First-principles data

With HSE06 ΔSCF on r²SCAN geometries, we obtain for a Zn atom (with a share of the trapped electrons; neighbours O at 1.97, 2.05 and 2.08 Å; nearest metal Ga at 2.48 Å; 2.02 Å from the defect) at an O vacancy (charge 0; the missing O was bonded to 2 Ga and 2 Zn; nearest metals Ga at 1.3 Å, Zn at 1.8 Å, Zn at 2.0 Å, Ga at 2.4 Å and Ga at 3.2 Å) in amorphous 1:2:1 indium-gallium-zinc oxide (remark: not checked against measurements; a learned potential made the glass; includes a lasting rearrangement of the glass) a XPS chemical shift ΔEb of the Zn 2p level relative to its mean in the defect-free film of 0.35 eV.
With LAK ΔSCF on r²SCAN geometries, we obtain for a Zn atom (neighbours O at 1.87, 1.90 and 2.17 Å; H at 1.62 Å; nearest metal Zn at 2.95 Å; 1.62 Å from the defect) at an O vacancy holding one H (charge +1; as H on metal; the missing O was bonded to 1 Ga and 2 Zn; nearest metals Zn at 1.7 Å, Zn at 1.8 Å, Ga at 2.9 Å, Zn at 3.0 Å and Zn at 3.5 Å) in amorphous Ga-Zn oxide (Ga:Zn = 1:5) (remark: not checked against measurements; a learned potential made the glass; without the cell's charged background, about 0.2 eV higher per unit of positive charge) a XPS chemical shift ΔEb of the Zn 2p level relative to its mean in the defect-free film of -0.12 eV.
With HSE06 ΔSCF on r²SCAN geometries, we obtain for a metal with a share of the trapped electrons at an O vacancy (charge 0) in amorphous Ga-Zn-O with Ga:Zn = 2:1 (remark: not checked against measurements; a learned potential made the glass; some sites include a lasting rearrangement of the glass) a mean Zn 2p core-level binding-energy shift over 9 Zn sites (relative to the Zn mean in the defect-free film) of 0.28 eV, a Zn 2p CLS (min. of 9 Zn sites, site BE minus average Zn BE in the defect-free film) of -0.05 eV, a highest Zn 2p core-level shift among 9 Zn sites, relative to the mean Zn 2p binding energy of the defect-free film of 0.74 eV and a 1σ spread of the Zn 2p core-level binding-energy shift over 9 sites where that atom is Zn of 0.27 eV.
With HSE06 ΔSCF on r²SCAN geometries, we obtain for a Zn atom (neighbours O at 1.95, 1.99 and 2.19 Å; H at 1.57 Å; nearest metal Ga at 2.84 Å; 1.57 Å from the defect) at an O vacancy holding one H (charge -1; as H on metal; the missing O was bonded to 2 Ga and 1 Zn; nearest metals Ga at 1.5 Å, Ga at 1.6 Å, Zn at 2.0 Å, Ga at 3.5 Å and Zn at 3.5 Å) in amorphous 1:3:2 indium-gallium-zinc oxide (remark: not checked against measurements; a learned potential made the glass; metals trap two of the electrons, and in HSE06 such forms are almost never as stable as charge +1; without the cell's charged background, about 0.2 eV higher per unit of positive charge) a XPS chemical shift ΔEb of the Zn 2p level relative to its mean in the defect-free film of -0.13 eV.
With r²SCAN ΔSCF, we obtain for a Zn atom (with a share of the trapped electrons; neighbours O at 1.93 and 1.96 Å; nearest metal Zn at 2.51 Å; 1.59 Å from the defect) at an O vacancy with one H 2.7 Å away (charge -1; as H on metal; the missing O was bonded to 4 Zn; the metals nearest to the vacant site are Zn at 1.6 Å, Zn at 1.7 Å, Zn at 1.7 Å, Zn at 2.8 Å and Zn at 3.1 Å) in amorphous In-Zn-O with In:Zn = 1:5 (remark: not checked against measurements; a learned potential made the glass; metals trap two of the electrons, and in HSE06 such forms are almost never as stable as charge +1; without the cell's charged background, about 0.2 eV higher per unit of positive charge) a XPS chemical shift ΔEb of the Zn 2p level relative to its mean in the defect-free film of 0.47 eV.
Calculations on a Zn atom (with a share of the trapped electrons; neighbours O at 1.91 and 1.98 Å; nearest metal Zn at 2.46 Å; 1.92 Å from the defect) at an O vacancy holding one H (charge -1; as H on metal; the missing O was bonded to 5 Zn; nearest metals Zn at 1.8 Å, Zn at 1.9 Å, Zn at 2.1 Å, Zn at 2.2 Å and Zn at 2.3 Å) in amorphous In-Zn-O with In:Zn = 1:2 with LAK ΔSCF on r²SCAN geometries (remark: not checked against measurements; a learned potential made the glass; it may ionize in a larger cell; metals trap two of the electrons, and in HSE06 such forms are almost never as stable as charge +1; without the cell's charged background, about 0.2 eV higher per unit of positive charge) yield a XPS chemical shift ΔEb of the Zn 2p level relative to its mean in the defect-free film of -0.31 eV.
Calculations on a Zn atom (neighbours O at 1.90, 1.96, 1.98 and 2.10 Å; nearest metal Ga at 2.89 Å; 2.66 Å from the defect) at an O vacancy (charge +2; the missing O was bonded to 2 Ga and 1 Zn; nearest metals Ga at 1.6 Å, Ga at 2.4 Å, Zn at 2.7 Å, Ga at 3.0 Å and Ga at 3.5 Å) in amorphous 1:4:1 indium-gallium-zinc oxide with LAK ΔSCF on r²SCAN geometries (remark: not checked against measurements; a learned potential made the glass; includes a lasting rearrangement of the glass; without the cell's charged background, about 0.2 eV higher per unit of positive charge) yield a XPS chemical shift ΔEb of the Zn 2p level relative to its mean in the defect-free film of 0.72 eV.
Calculations on a Zn atom (neighbours O at 1.87, 2.00, 2.04 and 2.15 Å; nearest metal In at 3.11 Å; 2.43 Å from the defect) at interstitial H (charge +1; as a hydroxyl; nearest metals Zn at 2.4 Å, Zn at 2.5 Å, In at 2.6 Å, Ga at 2.6 Å and Ga at 2.8 Å) in amorphous 4:1:1 indium-gallium-zinc oxide with r²SCAN ΔSCF (remark: not checked against measurements; a learned potential made the glass; without the cell's charged background, about 0.2 eV higher per unit of positive charge) yield a XPS chemical shift ΔEb of the Zn 2p level relative to its mean in the defect-free film of 0.30 eV.
Calculations on a Zn atom (neighbours O at 1.91, 1.97, 1.98 and 2.04 Å; nearest metal Zn at 2.77 Å; 3.56 Å from the defect) at interstitial H (charge +1; as a hydroxyl; nearest metals Ga at 2.5 Å, Zn at 2.6 Å, Zn at 2.7 Å, Ga at 2.8 Å and Zn at 3.0 Å) in amorphous Ga-Zn oxide (Ga:Zn = 1:2) with r²SCAN ΔSCF (remark: not checked against measurements; a learned potential made the glass; includes a lasting rearrangement of the glass; without the cell's charged background, about 0.2 eV higher per unit of positive charge) yield a XPS chemical shift ΔEb of the Zn 2p level relative to its mean in the defect-free film of -0.21 eV.
With r²SCAN ΔSCF, we obtain for the metal atom (of those within 4 Å) whose 1s level changes most at interstitial H (charge +1) in amorphous phase of InGaZnO₄ (270 K/ps quench) (remark: not checked against measurements; a learned potential made the glass; without the cell's charged background, about 0.2 eV higher per unit of positive charge; some sites include a lasting rearrangement of the glass) a Zn 2p CLS (min. of 13 Zn sites, site BE minus average Zn BE in the defect-free film) of -0.06 eV, a highest Zn 2p core-level shift among 13 Zn sites, relative to the mean Zn 2p binding energy of the defect-free film of 1.13 eV and a ΔEB(Zn 2p) relative to the Zn average in the defect-free film (mean of the 8 sites coordinated to 4 O) of 0.29 eV.
Calculations on a metal with a share of the trapped electrons at an O vacancy holding one H (charge -1; with two electrons trapped on metals) in amorphous 3:1:1 indium-gallium-zinc oxide with HSE06 ΔSCF on r²SCAN geometries (remark: not checked against measurements; a learned potential made the glass; without the cell's charged background, about 0.2 eV higher per unit of positive charge; most sites may ionize in a larger cell; some sites include a lasting rearrangement of the glass; most sites are probably less stable than at charge +1) yield a mean Zn 2p core-level binding-energy shift over 5 Zn sites (relative to the Zn mean in the defect-free film) of -0.02 eV, a Zn 2p CLS (min. of 5 Zn sites, site BE minus average Zn BE in the defect-free film) of -0.19 eV and a highest Zn 2p core-level shift among 5 Zn sites, relative to the mean Zn 2p binding energy of the defect-free film of 0.22 eV.
Calculations on a sulfur-site vacancy (VS) in cubic ZnS (charge +2, atom: Zn with 3 S at 2.25 Å, 2.9 Å from the defect) with r²SCAN ΔSCF (remark: such values missed their lab check, which had only other elements) yield a Zn 2p core-level binding energy shift from the defect-free crystal of 1.37 eV, an initial-state component of the zinc 2p XPS chemical shift, referenced to the defect-free host of 1.36 eV and a core-hole screening component of the zinc 2p XPS chemical shift vs. the defect-free crystal of 0.01 eV.
Calculations on a Zn atom (bonded to 4 O at 1.98 to 2.17 Å and 1 F at 2.19 Å; bonded to the added F; 7.0 Å into the amorphous InGaZnO4 from the other interface) at an O vacancy with added F (charge +1; 6.3 Å into the amorphous InGaZnO4 from the interface) in a stack of a-Al₂O₃/a-InGaZnO₄ stack with HSE06 ΔSCF (remark: atoms' shifts narrowly missed their lab check; one small model of the interface) yield a ΔBE(Zn 2p) vs. the interior mean of defect-free amorphous InGaZnO₄ of 0.87 eV.
Calculations on a Zn atom (bonded to 5 O at 1.97 to 2.08 Å; bonded to the added O; 0.4 Å into the amorphous In3GaZn2O8 from the interface) at interstitial O (charge -2; 0.8 Å into the amorphous In3GaZn2O8 from the interface) in a stack of a-HfO₂/a-In₃GaZn₂O₈ stack with PBEsol ΔSCF on HSE06 geometries (remark: atoms' shifts narrowly missed their lab check; one small model of the interface; includes a wider rearrangement of the stack) yield a Zn 2p core-level shift relative to the same atom in the defect-free structure of -0.60 eV, an initial-state component of the Zn 2p CLS vs. the same atom in the defect-free cell of -0.69 eV and a final-state component of the Zn 2p CLS vs. the same atom in the defect-free cell of 0.09 eV.
Calculations on the nearest metal to an H on metal at an O vacancy holding two H (charge 0) in amorphous 5:1:6 indium-gallium-zinc oxide with HSE06 ΔSCF on r²SCAN geometries (remark: not checked against measurements; a learned potential made the glass; some sites include a lasting rearrangement of the glass) yield a mean Zn 2p core-level binding-energy shift over 6 Zn sites (relative to the Zn mean in the defect-free film) of 0.09 eV, a Zn 2p CLS (min. of 6 Zn sites, site BE minus average Zn BE in the defect-free film) of -0.16 eV, a highest Zn 2p core-level shift among 6 Zn sites, relative to the mean Zn 2p binding energy of the defect-free film of 0.39 eV, a 1σ spread of the Zn 2p core-level binding-energy shift over 6 sites where that atom is Zn of 0.21 eV, a ΔBE(Zn 2p) vs. the defect-free film's Zn mean, avg. of the 3 sites bonded to 3 O + 1 H of 0.27 eV and a ΔBE(Zn 2p) vs. the defect-free film's Zn mean, avg. of the 3 sites bonded to 4 O + 1 H of -0.09 eV.
With r²SCAN ΔSCF, we obtain for the carbon-zinc pair (CO–ZnIn) in c-In₂O₃ (charge +3, on the In site with 6 O at 2.13 to 2.23 Å, atom: Zn with 1 C at 1.91 Å and 3 O at 1.95 to 1.98 Å, part of the defect) (remark: such values missed their lab check, which had only other elements) a Zn 2p core-level shift with respect to Zn_In in the -1 charge state of 1.84 eV, an initial-state contribution to the Zn 2p core-level shift relative to substitutional Zn on the In site in charge state -1 of 2.82 eV and a final-state contribution to the Zn 2p core-level shift relative to Zn on the In site in charge state -1 of -0.98 eV.
With LAK ΔSCF on r²SCAN geometries, we obtain for a Zn atom (neighbours O at 1.93, 1.97 and 2.06 Å; H at 1.70 Å; nearest metal Zn at 2.79 Å; 1.7 Å from the defect) at an O vacancy holding two H (charge +2; as one H on metal and a hydroxyl; the missing O was bonded to 2 In and 2 Zn; nearest metals Zn at 1.9 Å, In at 2.1 Å, Zn at 2.6 Å, In at 3.0 Å and In at 3.6 Å) in amorphous In-Zn-O with In:Zn = 1:1 (remark: not checked against measurements; a learned potential made the glass; without the cell's charged background, about 0.2 eV higher per unit of positive charge) a XPS chemical shift ΔEb of the Zn 2p level relative to its mean in the defect-free film of 0.21 eV.
Calculations on a Zn atom (neighbours O at 1.98, 2.00, 2.17 and 2.18 Å; H at 1.67 Å; nearest metal Zn at 2.64 Å; 1.67 Å from the defect) at an O vacancy with one H 2.6 Å away (charge -1; as H on metal; the missing O was bonded to 3 In and 1 Zn; the metals nearest to the vacant site are In at 1.8 Å, Zn at 2.3 Å, In at 2.3 Å, In at 2.6 Å and Zn at 2.8 Å) in amorphous 2:1:3 indium-gallium-zinc oxide with LAK ΔSCF on r²SCAN geometries (remark: not checked against measurements; a learned potential made the glass; it may ionize in a larger cell; metals trap two of the electrons, and in HSE06 such forms are almost never as stable as charge +1; without the cell's charged background, about 0.2 eV higher per unit of positive charge) yield a XPS chemical shift ΔEb of the Zn 2p level relative to its mean in the defect-free film of -0.13 eV.
Calculations on a Zn atom (neighbours O at 1.93, 1.99, 2.01 and 2.06 Å; nearest metal Ga at 2.86 Å) in amorphous In-Ga-Zn oxide (In:Ga:Zn = 3:2:1) (defect-free, quenched sample 4) with LAK ΔSCF on r²SCAN geometries (remark: not checked against measurements; a learned potential made the glass) yield a XPS chemical shift ΔEb of the Zn 2p level relative to its mean in the defect-free film of 0.12 eV.
With HSE06 ΔSCF, we obtain for a Zn atom (bonded to 2 O at 2.00 to 2.15 Å and 1 Al at 2.77 Å; 1.2 Å from the defect's centre; 0.6 Å into the amorphous InGaZn4O7 from the interface) at an O vacancy (charge 0; 0.1 Å into the amorphous Al2O3 from the interface) in a stack of a-Al₂O₃/a-InGaZn₄O₇ stack (remark: atoms' shifts narrowly missed their lab check; one small model of the interface; includes a wider rearrangement of the stack) a Zn 2p core-level shift relative to the same atom in the defect-free structure of -0.22 eV.
With HSE06 ΔSCF on r²SCAN geometries, we obtain for the nearest metal to an H on metal at an O vacancy holding two H (charge 0) in amorphous 1:3:6 indium-gallium-zinc oxide (remark: not checked against measurements; a learned potential made the glass) a mean Zn 2p core-level binding-energy shift over 7 Zn sites (relative to the Zn mean in the defect-free film) of 0.44 eV, a Zn 2p CLS (min. of 7 Zn sites, site BE minus average Zn BE in the defect-free film) of 0.13 eV, a highest Zn 2p core-level shift among 7 Zn sites, relative to the mean Zn 2p binding energy of the defect-free film of 0.88 eV and a 1σ spread of the Zn 2p core-level binding-energy shift over 7 sites where that atom is Zn of 0.29 eV.
Calculations on a Zn atom (neighbours O at 1.95, 2.00 and 2.00 Å; H at 1.68 Å; nearest metal In at 3.03 Å; 1.68 Å from the defect) at an O vacancy holding two H (charge 0; as two H on metals; the missing O was bonded to 2 In and 2 Zn; nearest metals Zn at 1.8 Å, In at 2.2 Å, In at 2.4 Å, Zn at 2.6 Å and Ga at 3.3 Å) in amorphous 1:1:2 indium-gallium-zinc oxide with LAK ΔSCF on r²SCAN geometries (remark: not checked against measurements; a learned potential made the glass) yield a XPS chemical shift ΔEb of the Zn 2p level relative to its mean in the defect-free film of 0.21 eV.
Calculations on a Zn atom (bonded to 2 O at 1.93 to 1.96 Å, 1 Zn at 2.57 Å and 1 Al at 2.64 Å; 1.7 Å from the defect's centre; 0.7 Å into the amorphous In3GaZn2O8 from the interface) at an O vacancy (charge 0; 0.4 Å into the amorphous Al2O3 from the interface) in a stack of a-Al₂O₃/a-In₃GaZn₂O₈ stack with HSE06 ΔSCF (remark: atoms' shifts narrowly missed their lab check; one small model of the interface) yield a ΔBE(Zn 2p) vs. the interior mean of defect-free amorphous In₃GaZn₂O₈ of 0.77 eV.
With PBEsol ΔSCF on r²SCAN geometries, we obtain for the sulfur-zinc pair (SO–ZnGa) in β-Ga₂O₃ (charge -1, on the O site with 3 Ga at 1.84 to 1.94 Å and the Ga site with 4 O at 1.84 to 1.87 Å, atom: Zn with 3 O at 1.89 to 1.93 Å and 1 S at 2.21 Å, part of the defect) (remark: such values missed their lab check, which had only other elements) a Zn 2p core-level shift with respect to Zn_Ga in the -1 charge state of 0.33 eV.
Calculations on a Zn atom (neighbours O at 1.83, 1.86 and 1.97 Å; nearest metal Zn at 2.91 Å; 2.24 Å from the defect) at an O vacancy (charge +2; the missing O was bonded to 1 In and 3 Zn; nearest metals Zn at 2.2 Å, Zn at 2.4 Å, Zn at 2.4 Å, In at 2.6 Å and Zn at 3.1 Å) in amorphous In-Zn-O with In:Zn = 1:3 with LAK ΔSCF on r²SCAN geometries (remark: not checked against measurements; a learned potential made the glass; without the cell's charged background, about 0.2 eV higher per unit of positive charge) yield a XPS chemical shift ΔEb of the Zn 2p level relative to its mean in the defect-free film of 0.65 eV.
With HSE06 ΔSCF on r²SCAN geometries, we obtain for a Zn atom (neighbours O at 1.98, 2.02 and 2.07 Å; H at 1.67 Å; nearest metal Zn at 2.66 Å; 1.67 Å from the defect) at interstitial H (charge -1; as H on metal; nearest metals Zn at 1.7 Å, Zn at 1.7 Å, In at 3.2 Å, In at 3.2 Å and Zn at 3.5 Å) in amorphous 2:1:2 indium-gallium-zinc oxide (remark: not checked against measurements; a learned potential made the glass; usually not the lowest form at this charge; without the cell's charged background, about 0.2 eV higher per unit of positive charge) a XPS chemical shift ΔEb of the Zn 2p level relative to its mean in the defect-free film of 0.00 eV.